{"compound": "PtCo2Cu2Al5", "space_group": "C2/m, monoclinic", "method": "MACE-MPA-0 (machine-learned potential)", "formation enthalpy [eV/atom]": -0.48}
{"compound": "Mg4Pt2PdCu", "space_group": "R-3m, rhombohedral", "method": "HSE06", "formation enthalpy [eV/atom]": -0.76}
{"compound": "HgZn4S3Se2", "space_group": "I-4m2, tetragonal", "method": "r2SCAN", "formation enthalpy [eV/atom]": -0.78}
{"compound": "PdRu5Ge3", "space_group": "Amm2, orthorhombic", "method": "SCAN+rVV10", "remark": "doubtful: it includes the strain energy of another functional's geometry", "formation enthalpy [eV/atom]": -0.08}